Simulation summary

According to HSEsol, Hf_Zr (10-fold site) in Cu1 Si4 Zr2 [Cmcm, orthorhombic] (25% Hf) has a density of states within about 0.4 eV of the Fermi energy of 0.211 states/eV per atom.

According to HISS, RhSn4 [I41/acd] (remark: doubtful) has a density of states within about 0.4 eV of the Fermi energy of 0.288 states/eV per atom.

At the MACE-MPA-0 (machine-learned potential) level, V_Ti⁰ (site 2 of 2) in Bi1 Ti6 Zn1 [P-6m2, hexagonal] (24-atom cell, from the pure elements) shows an energy of formation of 1.39 eV.

At the DFT (PBEsol) level, V_Au⁰ in Au2 Cu3 Zn3 [Pmmm, orthorhombic] (32-atom cell) shows a density of states within about 0.4 eV of the Fermi energy of 0.293 states/eV per atom.

According to rev-vdW-DF2, V_Ta⁰ (site 1 of 3) in C7 Mo1 Ta6 [C2/m, monoclinic] (42-atom cell, from the pure elements) (remark: doubtful: it includes the strain energy of another functional's geometry) has an energy of formation of 4.02 eV.

At the r2SCAN meta-GGA level, Hf6VZn5 [Cmmm] (remark: doubtful) shows a softest optical mode frequency at q = 0 (negative if unstable) of 52.69 1/cm.

At the r2SCAN meta-GGA level, MnCl4 [C2/c] shows a maximum atom-resolved spin moment of 2.827 μ_B.

According to DFT (PBEsol), V_B⁰ (5-fold site) in CsB₃H₈ (cesium octahydrotriborate) [Cmcm, orthorhombic] (72-atom cell, from the pure elements) (remark: doubtful: a label or description may not fit the structure that was computed) has an energy of formation of 2.37 eV.

At the r2SCAN meta-GGA level, a (11-20)-oriented surface of C4 Nb2 Ti1 W1 [R3m, rhombohedral] (6.2 Å film) shows a density of states within about 0.2 eV of the Fermi energy of 0.444 states/eV per atom.

At the SevenNet-l3i5 (machine-learned potential) level, Ti1 V3 [P4/nmm, tetragonal] (remark: without LO-TO splitting) shows a highest phonon wavenumber at q = 0 (without LO–TO splitting) of 217 1/cm.

According to r²SCAN+SOC, a (10-10)-oriented surface of Al6 La2 Zn3 [P-62m, hexagonal] (6.7 Å film) has a γ_surf of 1.27 J/m^2.

According to r2SCAN meta-GGA, the (010) surface of SrSO3 [P21/m] (5.3 Å film) has an average distance from each atom to its closest neighbor of 1.720 Å, a separation of the film's two opposite outermost atomic planes of 4.844 Å and a minimum nearest-neighbour distance of 1.495 Å.

According to DFT-LDA, Ir_Cu in theta-Al₂Cu [I4/mcm, tetragonal] (25% Ir) has a density of states within about 0.4 eV of the Fermi energy of 0.375 states/eV per atom.

At the DFT (PBEsol) level, a (110)-oriented surface of Fe3 Mn2 Ni2 Pd3 [P4mm, tetragonal] (7.6 Å film) (remark: not the ground state) shows a γ_surf of 2.03 J/m^2.

According to r2SCAN meta-GGA, Ag_Au in Al1 Au2 Hf3 [Fd-3m, cubic] (1 in 8) has a ΔE_sub of 1.04 eV.

According to r²SCAN-L, V_Sn⁰ in Hf1 Rh1 Sn1 [P-62c, hexagonal] (36-atom cell) has a density of states within about 0.4 eV of the Fermi energy of 0.442 states/eV per atom.

At the SOGGA level, a (100)-oriented surface of F1 O3 Sc1 Sr2 [P4/nmm, tetragonal] (10.1 Å film) shows an ionization potential (IP) of 3.94 eV.

According to DFT (PBEsol), Pd_Cu in chalcostibite copper antimony disulfide [Pnma, orthorhombic] (1 in 8) has a ΔE_sub of 0.73 eV.

According to DFT (PBEsol), Fe2Pt2Cu3Ni3 [Pm] has a density of states within about 0.4 eV of the Fermi energy of 1.073 states/eV per atom, a near-EF spin polarization of -32.53 %, a maximum atom-resolved spin moment of 2.721 μ_B and a mixing enthalpy with respect to R3m FePtNi₃ and R3m FePtCu₃ of 14.57 meV per atom.

According to DFT-LDA, the (010) surface of MgZn4Se4Te [Imm2] (4.1 Å film) has a calculated energy band gap of 2.27 eV.

At the r²SCAN+SOC level, As_Sn (next to 3 Ge and 1 Si) in Ge7 Si7 Sn2 [Pm, monoclinic] (1 in 4) shows a ΔE_sub of 0.12 eV.

At the DD-r²SCANH level, Br6 K1 Na1 Sr2 [R3, rhombohedral] shows a calculated energy band gap of 7.44 eV.

According to HSE06 hybrid DFT, the (010) surface of Y2Cu2O5 [C2/m] (7.8 Å film) has a calculated energy band gap of 0.48 eV.

At the WC level, a (010)-oriented surface of Ca1 Ga2 Pt1 [Cmcm, orthorhombic] (5.0 Å film) shows an E_vac − EF of 2.36 eV.

At the r²SCAN+SOC level, a (110)-oriented surface of Al1 Si1 Y1 [I4₁md, tetragonal] (4.3 Å film) shows an E_vac − EF of 3.79 eV.

According to r²SCAN+D3(BJ), a two-dimensional (2D) nanosheet of O3-nickel dioxide (4 layers) (remark: doubtful: two programs disagree under rVV10) has a hole effective mass mh* harmonically averaged over directions of 2.871 m_e.

At the r²SCAN+SOC level, a (100)-oriented surface of Pu (plutonium) [Fddd, orthorhombic] (9.6 Å film) shows a density of states within about 0.2 eV of the Fermi energy of 2.384 states/eV per atom.

According to r2SCAN meta-GGA, a (10-10)-oriented surface of Mg5 Y1 [R32, rhombohedral] (6.4 Å film) has a density of states within about 0.2 eV of the Fermi energy of 0.772 states/eV per atom.

According to HSE06 hybrid DFT, a (100)-oriented surface of Fe5 Ga1 [Cmmm, orthorhombic] (3.9 Å film) has an E_vac − EF of 4.41 eV.

According to TPSS, Bi4O7 [P-1] (remark: doubtful) has a hole effective mass mh* harmonically averaged over directions of 1.963 m_e.

At the DFT-LDA level, a neutral Ge vacancy in Mg2AgGeTe4 [I-42m] (32-atom cell, from the pure elements) (remark: doubtful: it includes the strain energy of another functional's geometry) shows an energy of formation of 0.83 eV.

According to SevenNet-0 (machine-learned potential), V3CrRh20 [Fmm2] has a transverse sound velocity vt of the polycrystalline aggregate of 2.216 km/s and a Debye temperature (elastic) of 309.4 K.